Calculated properties

crystal  symmetry  system  method  remark  result
AuInSn  P63mc  Zn substituting for Au, 1 in 8  DFT-PBEsol  -  N(E) within ~0.4 eV of EF 0.396 states/eV per atom
NiZn2O4  Imma  Cu substituting for Zn (6-fold site), 1 in 8  DFT (r2SCAN)  -  N(E) within ~0.4 eV of EF 0.336 states/eV per atom
Sr2In3  #12  Pb at the In position (Pb_In) (site 1 of 3), substituted fraction x = 1/18  MS-PBEl  -  N(E) within ~0.4 eV of EF 0.681 states/eV per atom
YAgAl  P-6m2  neutral Y-on-Ag antisite, 36-atom cell  rev-vdW-DF2  -  N(E) within ~0.4 eV of EF 0.655 states/eV per atom
Pd3AuBi2Sb6  #148  P at the Bi position (P_Bi), substituted fraction x = 1/8  mBEEF  -  N(E) within ~0.4 eV of EF 0.387 states/eV per atom
TaNbCAs  #186  -  hybrid DFT (HSE06)  -  N(E) within ~0.4 eV of EF 0.268 states/eV per atom
Ti6Ni3AgAl2  #107  -  DFT (r2SCAN)  -  N(E) within ~0.4 eV of EF 1.058 states/eV per atom
Nb14WPt  #65  vanadium at the Nb position (site 3 of 6), substituted fraction x = 1/28  HSE03  -  N(E) within ~0.4 eV of EF 0.897 states/eV per atom
Zr4RuRh3  #38  -  hybrid DFT (HSE06)  -  N(E) within ~0.4 eV of EF 0.343 states/eV per atom
Mn2Co21B6  Fm-3m  C substituting for B, 1 in 6  DFT-PBEsol  -  N(E) within ~0.4 eV of EF 1.215 states/eV per atom; spin polarization near the Fermi level -17.87 %; net spin magnetic moment per cell 24.64 Bohr magnetons; maximum spin magnetic moment on a single atom 2.446 Bohr magnetons
In3Te4  R-3m  -  optB86b-vdW  -  N(E) within ~0.4 eV of EF 0.270 states/eV per atom
purple plague (AuAl2)  -  -  TM  -  N(E) within ~0.4 eV of EF 0.300 states/eV per atom
Li2AuGe  #216  -  PBEsol+D3  -  N(E) within ~0.4 eV of EF 0.243 states/eV per atom
Nb3S4  #176  -  DFT (r2SCAN)  -  N(E) within ~0.4 eV of EF 0.421 states/eV per atom
Cu2HgSnS2Te2  #42  -  DFT-PBEsol  -  N(E) within ~0.4 eV of EF 0.184 states/eV per atom
CeSnS4  #123  -  DFT (LDA)  -  N(E) within ~0.4 eV of EF 0.841 states/eV per atom
WPt3  #59  neutral antisite W on the Pt sublattice (W_Pt) (site 2 of 2), 32 atoms per supercell  DFT (LDA)  -  N(E) within ~0.4 eV of EF 0.652 states/eV per atom
Sc3Cu4Si2  #189  neutral Si vacancy (V_Si), 27 atoms per supercell  DFT-PBEsol  -  N(E) within ~0.4 eV of EF 0.564 states/eV per atom
BaMg2AuSi  #107  -  r²SCAN+SOC  -  N(E) within ~0.4 eV of EF 0.393 states/eV per atom
PuPt5  #216  -  hybrid DFT (HSE06)  not the ground state  N(E) within ~0.4 eV of EF 0.884 states/eV per atom; spin polarization near the Fermi level 43.94 %; maximum spin magnetic moment on a single atom 4.612 Bohr magnetons
Ti3TaIn2C2  #156  -  DFT-PBEsol  -  N(E) within ~0.4 eV of EF 0.372 states/eV per atom
Pb2AsI  #160  neutral Pb vacancy (V_Pb) (6-fold site), 28 atoms per supercell  DFT-PBEsol  -  N(E) within ~0.4 eV of EF 0.308 states/eV per atom
ZnV2O4  Fd-3m  Pt substituting for V, 1 in 8  DFT (r2SCAN)  not the ground state  N(E) within ~0.4 eV of EF 0.406 states/eV per atom; spin polarization near the Fermi level 73.19 %; net spin magnetic moment per cell 13.91 Bohr magnetons; maximum spin magnetic moment on a single atom 1.890 Bohr magnetons
Rh2O3(II)-type Fe2O3  Pbcn  Co substituting for Fe, 1 in 16  DFT-PBEsol  doubtful: the cell isn't fully relaxed  N(E) within ~0.4 eV of EF 0.770 states/eV per atom; spin polarization near the Fermi level -79.32 %; net spin magnetic moment per cell 15 Bohr magnetons; maximum spin magnetic moment on a single atom 0.946 Bohr magnetons
Hf3Te2  #139  Bi at the Hf position (Bi_Hf) (13-fold site), substituted fraction x = 1/15  rVV10  -  N(E) within ~0.4 eV of EF 0.576 states/eV per atom
Ti2TaNbC4  P4mm  Sc substituting for Ti (site 1 of 2), 1 in 8  r²SCAN+SOC  -  N(E) within ~0.4 eV of EF 0.251 states/eV per atom
Ti2ZrMoSe8  -  isolated sheet  DFT (LDA)  -  N(E) within ~0.4 eV of EF 0.499 states/eV per atom; spin polarization near the Fermi level 10.94 %; maximum spin magnetic moment on a single atom 1.012 Bohr magnetons
Cu6Zn  #148  Hg at the Zn position (Hg_Zn), substituted fraction x = 1/4  DFT (LDA)  -  N(E) within ~0.4 eV of EF 0.291 states/eV per atom
TaSiTe  #129  neutral antisite Si on the Ta sublattice (Si_Ta), 24 atoms per supercell  SG4  -  N(E) within ~0.4 eV of EF 0.407 states/eV per atom
IrCuAl2  #67  Si at the Al position (Si_Al) (12-fold site), substituted fraction x = 1/24  hybrid DFT (HSE06)  -  N(E) within ~0.4 eV of EF 0.107 states/eV per atom
Pt4Ni3  R3  neutral Pt vacancy (site 1 of 2), 28-atom cell  DFT-PBEsol  -  N(E) within ~0.4 eV of EF 1.482 states/eV per atom; spin polarization near the Fermi level -35.77 %; net spin magnetic moment per cell 12.86 Bohr magnetons; maximum spin magnetic moment on a single atom 0.792 Bohr magnetons
VMo4Ge3  #15  neutral Ge vacancy (Vac_Ge) (next to 2 Ge and 8 Mo), 32 atoms per supercell  HSE03  -  N(E) within ~0.4 eV of EF 0.560 states/eV per atom